Within GGA-PBE, Al1 In1 N10 Sc8 (space group #166) (at 12 GPa) is found to have a calculated minimum direct band gap of 1.087 eV.
K2 Nb1 O6 Ta1 (space group #160) was studied in r²SCAN, where its calculated minimum direct band gap equals 2.228 eV.
2H-SiGe (-2.4% biaxial strain in the (0001) plane, other dimensions held) was studied in HSE06@PBE, where its calculated minimum direct band gap equals 1.488 eV.
Ge1 Si9 (space group #119) was studied in GFN1-xTB (tight binding), where its calculated minimum direct band gap equals 0.456 eV.